r2SCAN gives ZnInAsSe [R3m] a formation energy of -0.57 eV per atom.
the study of doping limits (r2SCAN, against HSE06's band edges) gives the copper mercury aluminum selenide CuHg2AlSe4 [I-4, #82] a n-type doping limit below the conduction-band bottom of -0.137 eV and a p-type doping limit above the valence-band top of 0.26 eV.
r2SCAN predicts that CaGa2P2 [P63/mmc] has an electronic permittivity by r2SCAN of 10.39.
a hydrogen-like model (on r2SCAN+rVV10's band mass) predicts that Mg in an interstitial position in scandium telluride Sc2Te3 [Fddd, #70] (remark: a hydrogen-like estimate) has a defect's donor level, below the conduction-band bottom of 0.01 eV and a defect's deepest level, from the nearer band edge of 0.04 eV.
r2SCAN gives Er2Sn2O7 pyrochlore a formation energy of -2.87 eV per atom.
derived from HSE06, and from the study of doping limits (r2SCAN, against HSE06's band edges) gives α-SnWO4 a span between the two doping limits of 0.86 eV.
r2SCAN gives Hf3SiO8 [P-43m] a density of 9.20 g/cm³, an energy above competing phases of 69 meV/atom and a cohesive energy of 7.43 eV/atom.
r2SCAN predicts that the lithium tin telluride LiSnTe2 [C2/c, #15] has a volume of 27.9 Å³ per atom.